Simulation summary

The reaction O-[C4H12NSi]* + Hf(MeCp)2Me2 → O-Hf(MeCp)2Me* + [C4H12NSi]Me (Hf(MeCp)2Me2 = dimethylbis(methylcyclopentadienyl)hafnium) at a full inhibitor layer of bis(dimethylamino)dimethylsilane (bound by SiMe2(NMe2)2 + H* → SiC4H12N* + C2H7N; 2.1 per nm²) on amorphous SiO₂ film surface with an areal OH density of 4.1/nm² (1.45 nm² supercell) was studied in optB88-vdW//r2SCAN+rVV10 (remark: not checked against measurements; one patch of a glass that a learned potential made; the slab has a lower form), where its E(adsorbed products) − E(separated reactants) equals -0.07 eV and its energy of the separated products relative to the separated reactants equals -0.26 eV.
An O atom (bonded to 1 In and 2 Zn; to 3 In and 2 Zn without the defect; 2.75 Å from the defect) at an O vacancy holding two H (charge +2; as one H on metal and a hydroxyl; the missing O was bonded to 1 In and 3 Zn; nearest metals Zn at 2.0 Å, Zn at 2.3 Å, Zn at 2.4 Å, In at 2.4 Å and Zn at 3.2 Å) in indium zinc oxide (amorphous, 1 In per 3 Zn) was studied in LAK on r2SCAN geometries (remark: such values missed their lab check; a learned potential made the glass), where its ¹⁷O C_Q equals 2.16 MHz.
The Cᵢ-In_Si associate in Si (charge 0, spin 1/2, about Cs symmetry, nucleus: In with 5 Si at 2.54 to 3.02 Å, part of the defect, 3.92 Å from the atom with the most spin) was studied in r2SCAN on HSE06 geometries (remark: sensitive to the k-mesh), where its net spin within the atom's Voronoi cell equals 0.000 electrons.
polar orthorhombic HfO₂ (space group 29) with cation-site Ca at 3.12% and compensating O vacancies on 1.56% of the O sublattice ((001) layer strained biaxially by -3%, random alloy modelled by a single Hf₃₁CaO₆₃ SQS, no domain walls, long axis as 1 and polarization direction as 3, fluorite taken as the nonpolar reference) was studied in DFT-PBEsol (remark: not checked against measurements; functionals disagree widely), where its effective piezoelectric coefficient d33,f of a clamped film along the film normal equals -0.90 pm/V.
Within r2SCAN+rVV10, polar orthorhombic Hf₀.₅Zr₀.₅O₂ (space group 29) with cation-site Ca at 6.25% and compensating O vacancies on 3.12% of the O sublattice (relaxed lattice parameters and positions (zero stress), one Hf₁₅Zr₁₅Ca₂O₆₂ SQS, no configurational averaging) (remark: not checked against measurements) is found to have a Hill-averaged bulk modulus of 210 GPa and a shear modulus (Voigt–Reuss–Hill average) of 100 GPa.
the Co_Si substitution at the CSL Σ5 (310)[001] symmetric tilt boundary in CaF2-structured CoSi₂ (substituting on the most open Si site, one antisite atom per 0.89 nm²) was studied in DFT (r2SCAN) (remark: not checked against measurements), where its segregation energy E_seg (zero: solute substituting in bulk CoSi₂, negative: bound) equals -1.01 eV.
V_N near the interfaces of SiO₂ on polar-terminated GaN (1.3 Å deep in GaN from interface 1, the Ga-polar (0001) face of GaN in contact with SiO₂, 4-fold Ga coordinated) was studied in DFT (r2SCAN) (remark: one site in one model; the defect moves or rebonds away from this site; includes a wider rearrangement of the stack; the same calculation in HSE06 missed its lab check), where its spacing of the (q/q−1) and (q+1/q) charge transition levels, U_eff = ε(q/q−1) − ε(q+1/q), at q = 0 equals 0.36 eV, its spacing of the (q/q−1) and (q+1/q) charge transition levels, U_eff = ε(q/q−1) − ε(q+1/q), at q = -1 equals 1.23 eV and its spacing of the (q/q−1) and (q+1/q) charge transition levels, U_eff = ε(q/q−1) − ε(q+1/q), at q = -2 equals -0.14 eV.
BCl₃ on clean Cu(111) (undissociated, 1.14 molecules/nm²) was studied in vdW-DF2 (remark: the same calculation in r2SCAN+rVV10 missed its lab check), where its adsorption energy E_ads (negative = exothermic) equals -0.33 eV.
the gas-phase reaction SbCl3(NHMe2) → SbCl3 + HNMe2 was studied in a collision-limit estimate on CCSD(T)//PBE0-D3(BJ) (remark: not checked against measurements), where its log₁₀ of the upper-bound high-pressure-limit rate coefficient in s⁻¹ at 200 °C equals 11.7 and its log₁₀ of the upper-bound high-pressure-limit rate coefficient in s⁻¹ at 300 °C equals 12.8.
Within optB88-vdW//r2SCAN+rVV10, the reaction SiMe2(NMe2)2 → SiMe2(NMe2)* + NMe2* (SiMe2(NMe2)2 = bis(dimethylamino)dimethylsilane) on bare TiN(100) slab (1.16 nm² supercell) (remark: r2SCAN+rVV10 missed its lab check on barriers) is found to have a barrier height measured from the adsorbed state of 1.02 eV and a saddle-point energy relative to the isolated reactants of -0.37 eV.
the reaction 2 TiAl(s) + H2(g) → TiAl2(s) + TiH2(s) was studied in optB88-vdW//rev-vdW-DF2 (remark: not checked against measurements), where its electronic reaction energy ΔE_r equals -1.23 eV, its Gibbs free energy of reaction at 200 °C and 1 bar partial pressure of each gas equals -0.45 eV, its Gibbs free energy of reaction at 300 °C and 1 bar partial pressure of each gas equals -0.31 eV and its Gibbs free energy of reaction at 400 °C and 1 bar partial pressure of each gas equals -0.16 eV.
Within transition-state theory on rev-vdW-DF2//r2SCAN+rVV10, HfCl4 adsorbed on a full inhibitor layer of acetylacetone (enol) (bound by Hacac + OH* → C5H7O2* + H2O; 3.6 per nm²) on amorphous Al₂O₃ film surface with an areal OH density of 7.2/nm² (in-plane cell area 1.11 nm², pressure of the gas 10 Pa) (remark: not checked against measurements; one patch of a glass that a learned potential made; the slab has a lower form; with estimated vibrations) is found to have a log10 of the equilibrium fractional coverage by the intact molecule at 250 °C, ignoring reactions of -0.3.